Formula & Case & Theory & d_Sn-C [angstrom] \\
\hline
gaseous tetramethyltin (SnMe4) & Sn atom (bonded to 4 C), in the isolated-molecule limit & r2SCAN+rVV10 & 2.15 \\